Cr at the Σ7 (21-30)[0001] symmetric tilt grain boundary in hcp Ru, most stable site, one solute atom per 0.61 nm² | r2SCAN | shortest Cr-Ru distance from the solute: 2.64 Å | Bader charge of the Cr solute: 0.90 e | Hirshfeld magnetic moment of the Cr solute: 3.12 μB | Voronoi volume of the Cr solute: 16.9 Å³